Task: estimate the DFT (r2SCAN) result for interstitial H near the interface of SiO2 on relaxed Si0.25Ge0.75(001) (1.0 Å from interface 2 on the a-SiO2 side, q = +1: 1 Ge + 1 Si neighbours, q = -1: 1 Si neighbours) (remark: one site in one model; a metastable level in HSE06; the same calculation in HSE06 missed its lab check).
Answer: transition level above valence band of Si0.25Ge0.75 (+1/0) 0.33 eV